Calculated properties

Formula & Case & Functional & Remark & Result \\
\hline
clean Cu(111) + 9.1 H/nm² & recoil ejection of Cu from the surface, out-of-plane outward kick to Cu, surface bonds 9 Cu-Cu and 2 Cu-H, 0.93 Å below the highest atom, 0.66 nm² cell, T 0 K & RPBE on r2SCAN geometries & the same calculation in r2SCAN missed its lab check on differences between elements' cohesive energies & vertical dissociation energy for removing a neutral copper atom at fixed geometry 3.78 eV \\
initially bare Mo(110), then modified (added F: 3.6 per nm²) & recoil ejection of MoF from the surface, kick along the outward normal to the group MoF as a whole with ligands that it shared with its neighbours, which has 10 Mo-Mo and 2 F-Mo bonds to the surface and whose Mo lies 1.43 Å below the highest atom, 0.84 nm² cell at 0 K & r2SCAN+rVV10 on r2SCAN geometries & the same calculation in r2SCAN missed its lab check on differences between elements' cohesive energies & unrelaxed removal energy of neutral MoF (all atoms fixed) 9.33 eV \\